1. amorphous InGaZnO4 with a low mass density of 5.53 g cm⁻³, O atom (neighbours In at 2.05 Å (which has 5 O), In at 2.05 Å (4 O), In at 2.19 Å (6 O); 3.08 Å from the defect) at an O vacancy with one H 2.4 Å away (charge 0; as H on metal; the missing O was bonded to 2 In and 1 Zn; the metals nearest to the vacant site are In at 1.9 Å, In at 2.3 Å, Zn at 2.4 Å, In at 3.2 Å and Zn at 3.3 Å): HSE06 on r2SCAN geometries (remark: a learned potential made the glass; this form is never the stable one in HSE06) net s spin on the atom (in its PAW sphere) 0.005 electrons, net p spin on the atom (in its PAW sphere) 0.082 electrons